First-principles data

Calculations on Rh₅Cu₂SiB₂ in P4/mbm with r²SCAN yield an energy of formation of -0.39 eV/atom.
Calculations on CuInBi in F4̄3m with r²SCAN yield a mean Bader charge (Cu) of -0.20 e, a mean Bader charge (In) of 0.30 e and a mean Bader charge (Bi) of -0.11 e.
Calculations on Li₄NiTaO₆ in C2 with r2SCAN+U yield a mean spins with what they induce (Ni) of 1 μB.
Calculations on Hf₂CoIr in P4/mmm with r²SCAN yield a states at Fermi level with spin-orbit coupling of 0.49 per eV per atom and a cohesive energy with spin-orbit coupling of 6.48 eV/atom.
Calculations on RuXeF₇ in P2₁/c with r2SCAN+rVV10 yield a volume of 16.4 Å³/atom.
With r2SCAN + spin-orbit coupling, we obtain for BaCu₂SnSe₄ in I222 a valence spin splitting of 0.00 meV, a valence spin splitting coefficient α of 0.09 eV Å, a conduction spin splitting of 0.00 meV and a conduction spin splitting coefficient α of 0.08 eV Å.
Calculations on Ra₂PtPuO₆ in Fm3̄m with r²SCAN yield a distance to the next valence band of its spin of 0.00 eV.
Calculations on Ca₄AgSn₃ in P4/mmm with r²SCAN yield an energy of formation of -0.61 eV/atom.
Calculations on SrNiAs₂ in Cmcm with r²SCAN yield an electrons per atom (filled shells, Ni 3d) of 8.9, a band centre from the Fermi level (filled shells, Ni 3d) of -2.07 eV, an electrons per atom (filled shells, As 4s) of 1.8, a band centre from the Fermi level (filled shells, As 4s) of -11.24 eV, an electrons per atom (filled shells, As 4p) of 3.9 and a band centre from the Fermi level (filled shells, As 4p) of -3.47 eV.
Calculations on LiVO₂ in C2/m with r2SCAN+U yield an electrons per atom (filled shells, V 3d) of 3.2, a band centre from the valence band top (filled shells, V 3d) of -2.65 eV, an electrons per atom (filled shells, O 2p) of 5.1 and a band centre from the valence band top (filled shells, O 2p) of -4.51 eV.
With HSE, we obtain for Ca₂AgWO₆ in P1 a calculated band gap of 1.85 eV.
With r2SCAN shifted to the HSE06 gap, we obtain for KAuH2F8 in C2/m a refractive index at long wavelengths of 1.56, an electronic permittivity of 2.44, a refractive index at 589 nm of 1.59, a birefringence at long wavelengths of 0.059, a birefringence at 589 nm of 0.062 and a Abbe number of 28.
Calculations on C₁₁H₁₂ClF₃N₂O₂RuS in P1̄ with r2SCAN+rVV10 yield a mean Bader charge (N) of -1.43 e, a mean Bader charge (H) of 0.09 e, a mean Bader charge (Ru) of 1.11 e, a mean Bader charge (C) of 0.24 e, a mean Bader charge (O) of -1.38 e and a mean Bader charge (S) of 3.34 e.
With r2SCAN+rVV10, we obtain for In₆GaBi₂ in C2/m an electrons per atom (filled shells, In 5s) of 1.3, a band centre from the Fermi level (filled shells, In 5s) of -4.72 eV, an electrons per atom (filled shells, In 5p) of 1.7, a band centre from the Fermi level (filled shells, In 5p) of -3.65 eV, an electrons per atom (filled shells, Ga 4s) of 1.5 and a band centre from the Fermi level (filled shells, Ga 4s) of -5.03 eV.
Calculations on Sr₂Ir₄GaSn₃ in P4̄m2 with r²SCAN yield a reflectance (450 nm) of 53 %, a reflectance (550 nm) of 54 %, a reflectance (633 nm) of 55 % and a reflectance (650 nm) of 57 %.
With HSE, we obtain for InGa₂AlO₆ in C2/c a calculated least direct gap of 3.89 eV and a calculated band gap with spin-orbit coupling of 3.84 eV.